TiSnAs in #129
functional: DFT-r2SCAN
mean Ti Bader volume: 10.7 Å^3
mean Sn Bader volume: 26.8 Å^3
mean As Bader volume: 25.4 Å^3